Compound & Symmetry & System & Method & Result \\
\hline
Ni6GeSi5 & Pmm2 & -3.6% biaxial strain in the (001) plane & DFT-PBEsol & electronic DOS in a window of about ±0.4 eV centered on the Fermi energy 0.269 states/eV per atom; mean biaxial stress (tension positive) -11.82 GPa \\
HfZr₂N₃ & P2/m, #10 & +0.75% biaxial strain in the (001) plane & DFT-PBE & electronic DOS in a window of about ±0.4 eV centered on the Fermi energy 0.329 states/eV per atom; strain energy per atom 1.846 meV per atom; mean biaxial stress (tension positive) 3.202 GPa \\